Computed values

According to transition-state theory on optB88-vdW//r²SCAN+rVV10 (no better than guessing on published processes), the initial uptake of bis(ethylbenzene)molybdenum after the inhibitor 3-hexyne (100 Pa; a full layer wherever it stays) on bare W(110) against amorphous Si3N4 having 4.3 NH2 and 4.3 NH sites per nm² (gas-phase precursor at a pressure of 10 Pa) (remark: r2SCAN+rVV10 missed its lab check on sticking probabilities; first steps on ideal surfaces, not a film's selectivity; one patch of a glass that a learned potential made; the slab has a lower form; this approach missed its lab check on selectivity; uptake on Si3N4 is rough; uptake on W(110) is rough) has a log10 of the uptake rate on W(110) over that on Si3N4 (150 °C) of -2.0, a log10 of the uptake rate on W(110) over that on Si3N4 (250 °C) of -1.6 and a log10 of the uptake rate on W(110) over that on Si3N4 (350 °C) of -1.4.